Computed values

Crystal; Symmetry; Case; Theory; Remark; Result
wurtzite GaN; P63mc; In on Ga's site next to Si on Ga's site, charge +1, C1 symmetry, local vibrational mode: the 4th highest of 7, mainly a stretch of N-Si; r²SCAN; may lie within the host's longitudinal optical band; "²⁸Si→³⁰Si isotope shift of the harmonic frequency for the defect's Si atom -4.2 cm-1; harmonic wavenumber shift Δν for ¹⁵N-for-¹⁴N substitution at one nitrogen atom 1.79 Å from the defect's silicon -12.7 cm-1"
ferroelectric orthorhombic hafnium oxide; -; O–Si complex (Oᵢ–Si_Hf), charge +2, at a 3-fold site of O, C1 symmetry, local vibrational mode: the 4th highest of 4, mainly a stretch of O-O; r²SCAN; its lab check passed, but had no case like this; "¹⁶O → ¹⁸O isotope shift of the harmonic frequency (both defect O atoms substituted) -19.7 cm-1; harmonic mode shift Δν upon ¹⁸O labeling of one ¹⁶O site 1.49 Å away from the defect O -22.3 cm-1"
wurtzite ZnO; P63mc; Si on Zn's site next to a vacancy of Zn, charge 0, C1 symmetry, local vibrational mode: the highest of 5 found about its light atoms, mainly a stretch of O-Si; r²SCAN; "its lab check passed, but had no case like this; further local modes may be missing"; "²⁸Si→³⁰Si isotope shift of the harmonic frequency for the defect's Si atom -12.6 cm-1; harmonic wavenumber shift Δν for ¹⁸O-for-¹⁶O substitution at one oxygen atom 1.62 Å from the defect's silicon -28.5 cm-1"
zinc-blende GaP; F-43m; Mg on Ga's site next to O on P's site, charge -1, Cs symmetry, local vibrational mode: the highest of 3, shared by the defect's O and Mg; r²SCAN; -; "Δω_harm (¹⁶O → ¹⁸O at the defect O) -20.7 cm-1; ²⁴Mg → ²⁶Mg isotope shift of the harmonic frequency (defect Mg atom substituted) -4.2 cm-1"
2H-molybdenum disulfide; -; W–C complex (WMo–CS), 2H polytype, at the measured lattice, charge 0, Cs symmetry, local vibrational mode: the 3rd highest of 3; r²SCAN; -; harmonic isotope shift ν(¹³C) − ν(¹²C) for substitution of the defect C atom -20.7 cm-1
zinc-blende aluminum arsenide; -; vacancy–C complex (VAs–CAs), charge +2, Cs symmetry, local vibrational mode: the 8th highest of 8, mostly of atoms other than the defect's C, in a phonon gap; r²SCAN; "its lab check passed, but had no case like this; the structure may be metastable in r2SCAN"; harmonic isotope shift ν(¹³C) − ν(¹²C) for substitution of the defect C atom -0.8 cm-1
C-type scandium oxide; -; N–Mg complex (NO–MgSc), charge +3, C1 symmetry, local vibrational mode: the highest of 2, mainly a stretch of O-N; r²SCAN; its lab check passed, but had no case like this; "harmonic ¹⁴N → ¹⁵N isotope shift for the defect N atom -22.7 cm-1; harmonic wavenumber shift Δν for ¹⁸O-for-¹⁶O substitution at one oxygen atom 1.34 Å from the defect's nitrogen -20.5 cm-1"
diamond-cubic germanium; Fd-3m; O–C complex (Oᵢ–C_Ge), at the measured lattice, charge 0, Cs symmetry, local vibrational mode: the 4th highest of 5; r²SCAN; -; harmonic isotope shift ν(¹³C) − ν(¹²C) for substitution of the defect C atom -18.0 cm-1
cubic gallium arsenide; -; Si–O complex (SiGa–OAs), charge 0, Cs symmetry, local vibrational mode: the 4th highest of 4; r²SCAN; -; "²⁸Si→³⁰Si isotope shift of the harmonic frequency for the defect's Si atom -6.8 cm-1; Δω_harm (¹⁶O → ¹⁸O at the defect O) -2.7 cm-1"
ZnTe; F-43m; vacancy of Te next to interstitial H, charge +1, C2v symmetry, local vibrational mode: the 2nd highest of 4 found about its light atoms, a bend or wag of H across its bonds to Zn and Zn; r²SCAN; -; "H→D isotope shift of the defect's harmonic vibrational frequency -210.1 cm-1; harmonic isotopic frequency ratio ω_H/ωD (D substituted for the H atom of the defect) 1.404"
zinc-blende Si₀.₅Ge₀.₅; F-43m; O–P complex (Oᵢ–P_Ge), an ordered alloy, charge +1, Cs symmetry, local vibrational mode: the 5th highest of 7; r²SCAN; -; harmonic frequency shift on substituting ³⁰Si for ²⁸Si at a neighboring site 1.60 Å from the defect O atom -3.9 cm-1
2H-WSe2; P63/mmc; Cl on Se's site next to Mo on W's site, 2H polytype, at the measured lattice, charge +1, Cs symmetry, local vibrational mode: the only one; r²SCAN; -; harmonic wave-number shift on replacing ³⁵Cl by ³⁷Cl at the defect's Cl -1.5 cm-1
monoclinic ZrO2; P21/c; Li on Zr's site, charge -1, C1 symmetry, local vibrational mode: the only one, mainly a stretch of O-O; r²SCAN; its lab check passed, but had no case like this; "Δω_harm (¹⁶O → ¹⁸O at the defect O) -25.1 cm-1; harmonic mode shift Δν upon ¹⁸O labeling of one ¹⁶O site 1.48 Å away from the defect O -23.6 cm-1"
wurtzite aluminum nitride; -; H–Y complex (Hᵢ–Y_Al), charge -1, Cs symmetry, local vibrational mode: the highest of 3, mainly a stretch of Y-H; r²SCAN; -; "H→D isotope shift of the defect's harmonic vibrational frequency -506.2 cm-1; harmonic isotopic frequency ratio ω_H/ωD (D substituted for the H atom of the defect) 1.400"
periclase (magnesium oxide); -; B–B complex (BMg–BMg), charge +2, Ci symmetry, local vibrational mode: the 4th highest of 8, shared by the defect's B and B; r²SCAN; its lab check passed, but had no case like this; harmonic isotope shift for ¹¹B → ¹⁰B at both B atoms of the defect 40.2 cm-1
zinc-blende indium phosphide; F-43m; Si–Mg complex (SiIn–MgIn), charge 0, Cs symmetry, local vibrational mode: the 2nd highest of 12 found about its light atoms; r²SCAN; further local modes may be missing; ²⁸Si→³⁰Si isotope shift of the harmonic frequency for the defect's Si atom -7.9 cm-1
HfSiO4; I41/amd; B on Si's site next to P on Si's site, charge 0, Cs symmetry, local vibrational mode: the 3rd highest of 6, in a phonon gap; r²SCAN; its lab check passed, but had no case like this; isotopic shift Δν in the harmonic approximation (¹⁰B relative to ¹¹B at the B atom of the defect) 30.0 cm-1
monoclinic gallium oxide; -; Si–C complex (SiGa–CO), charge -1, at a 4-fold site of O and a 4-fold site of Ga, Cs symmetry, local vibrational mode: the highest of 2, shared by the defect's C and Si; r²SCAN; its lab check passed, but had no case like this; "²⁸Si→³⁰Si isotope shift of the harmonic frequency for the defect's Si atom -5.3 cm-1; harmonic isotope shift ν(¹³C) − ν(¹²C) for substitution of the defect C atom -31.1 cm-1"
cubic yttrium oxide; -; Si–Hf complex (SiY–HfY), charge -1, C1 symmetry, local vibrational mode: the highest of 2 found about its light atoms, mainly a stretch of O-Si; r²SCAN; its lab check passed, but had no case like this; "²⁸Si→³⁰Si isotope shift of the harmonic frequency for the defect's Si atom -6.7 cm-1; harmonic wavenumber shift Δν for ¹⁸O-for-¹⁶O substitution at one oxygen atom 1.71 Å from the defect's silicon -25.7 cm-1"
A-lanthanum oxide; -; Sr–Si complex (SrLa–SiLa), charge 0, C1 but nearly Cs symmetry, local vibrational mode: the 3rd highest of 4, mainly a stretch of O-Si; r²SCAN; its lab check passed, but had no case like this; ²⁸Si→³⁰Si isotope shift of the harmonic frequency for the defect's Si atom -4.5 cm-1
bixbyite indium oxide; Ia-3; Si–Mg complex (SiIn–MgIn), charge 0, C1 symmetry, local vibrational mode: the 3rd highest of 6 found about its light atoms; r²SCAN; "its lab check passed, but had no case like this; the structure may be metastable in r2SCAN; further local modes may be missing"; "²⁸Si→³⁰Si isotope shift of the harmonic frequency for the defect's Si atom -7.9 cm-1; harmonic wavenumber shift Δν for ¹⁸O-for-¹⁶O substitution at one oxygen atom 1.69 Å from the defect's silicon -21.3 cm-1"
4H-SiC; P63mc; S on C's site next to interstitial C, 4H polytype, charge +1, C1 symmetry, local vibrational mode: the 2nd highest of 2 found about its light atoms, mainly a stretch of Si-C; r²SCAN; may lie within the host's longitudinal optical band; harmonic isotope shift ν(¹³C) − ν(¹²C) for substitution of the defect C atom -9.0 cm-1
ordered Hf₀.₅Zr₀.₅O₂; Pc; N–La complex (NO–LaZr), polar orthorhombic phase, Hf and Zr in alternate (001) planes, charge +2, at a 3-fold site of O, C1 symmetry, local vibrational mode: the only one; r²SCAN; its lab check passed, but had no case like this; harmonic ¹⁴N → ¹⁵N isotope shift for the defect N atom -20.4 cm-1
corundum (alumina); -; N–Mg complex (NO–MgAl), charge +3, C1 symmetry, local vibrational mode: the 2nd highest of 2, an asymmetric O-N-O stretch; r²SCAN; its lab check passed, but had no case like this; harmonic ¹⁴N → ¹⁵N isotope shift for the defect N atom -16.1 cm-1